{"formula": "amorphous SiO2 of low density", "case": "reaction Si-O + HCl → Si-Cl + H-O of one molecule with one Si-O bond, at one 1.62 Å bond picked for a low transition state, with the attacked Si bonded to 4 O, and the leaving O to 2 Si at an angle of 123° to the bond", "xc": "r2SCAN on r2SCAN+rVV10 geometries", "remark": "barely checked against measurements; the glass is a bond-switching model; probably about 0.2 eV too low, to judge by coupled cluster on molecules; the attacked bond doesn't fully break", "transition-state energy relative to the gas-phase molecule and pristine glass [eV]": 0.80, "reaction barrier measured from the molecule's most stable state beside the bond [eV]": 0.97}